Crystal & Space group & System & Method & Remark & Average Fermi velocity [×10⁵ m/s] \\
\hline
ZrNi2Al5 intermetallic & I4/mmm & r2SCAN-relaxed structure & DFT-r2SCAN & - & 6.02 \\
Zr2Al & I4/mcm & r2SCAN structure & DFT-r2SCAN & - & 3.71 \\
Lu4B3C4 & P-1 & r2SCAN-optimized geometry with lattice parameters a < b < c & DFT-PBEsol & - & 5.79 \\
Heusler Ni2CuSn & - & r2SCAN-relaxed structure & DFT-PBEsol & the lattice has imaginary phonons at 295 K in one or more functionals & 6.54 \\
LaRhIn & P-62m & r2SCAN structure & DFT-r2SCAN & - & 3.73 \\
strontium palladium arsenide (SrPd2As2) & I4/mmm & r2SCAN-relaxed structure & DFT-HSE06 & - & 8.28 \\
D8m pentatungsten trisilicide & - & r2SCAN-relaxed structure & LAK & - & 4.45 \\
calcium nickel germanide (Ca4Ni4Ge3) & Cmcm & r2SCAN-optimized geometry with lattice parameters a < b < c & DFT-HSE06 & - & 6.37 \\
sodium silicide (NaSi6) & Cmcm & r2SCAN-optimized geometry with lattice parameters a < b < c & LAK & - & 7.25 \\
strontium palladium phosphide (Sr2Pd3P3) & Immm & r2SCAN-optimized geometry with lattice parameters a < b < c & DFT-HSE06 & - & 6.79 \\
fcc Ca & Fm-3m & r2SCAN structure & LAK & - & 5.88 \\
tungsten nickel boride (W3NiB3) & Cmcm & r2SCAN-optimized geometry with lattice parameters a < b < c & DFT-PBEsol & - & 5.00 \\
CsCl-type IrGa & Pm-3m & r2SCAN-relaxed structure & r²SCAN + SOC & - & 8.56 \\
Li2PdGa intermetallic & F-43m & r2SCAN-relaxed structure & DFT-r2SCAN & - & 9.73 \\
Li2CuSn2 & I41/amd & r2SCAN structure & DFT-r2SCAN & - & 8.92 \\
HfCuSiAs & P4/nmm & r2SCAN structure & r²SCAN + SOC & - & 7.36 \\
barium rhodium boride (BaRh2B2) & I4/mmm & r2SCAN-relaxed structure & DFT-r2SCAN & - & 5.67 \\
Y5Si3C & P63/mcm & r2SCAN-relaxed structure & DFT-PBEsol & - & 2.25 \\
nickel carbide (Ni3C) & R-3c & r2SCAN-relaxed structure & LAK & - & 2.95 \\
CuS2 & Pa-3 & r2SCAN structure & DFT-PBEsol & - & 5.03 \\
Al5Mo intermetallic & R-3c & r2SCAN-relaxed structure & LAK & - & 6.96 \\
ZrRhP & Pnma & r2SCAN structure, axes b < a < c & LAK & its Fermi surface is small, so slight doping could change this greatly & 3.19 \\
rutile iridium oxide & - & r2SCAN-relaxed structure & DFT-r2SCAN & - & 3.74 \\
OsSi & Pm-3m & r2SCAN structure & LAK & - & 12.5 \\